First-principles data

When the (10-10) surface of Mg6AuBi2 in P-62m, no. 189 (13.2 Å thick film) is calculated with r2SCAN+SOC, the electronic DOS in a window of about ±0.2 eV centered on the Fermi energy is 0.157 states/eV per atom.
When a (001) film of NbRh (about 11 Å thick) is calculated with optB86b-vdW+SOC, the electronic DOS in a window of about ±0.2 eV centered on the Fermi energy is 0.826 states/eV per atom.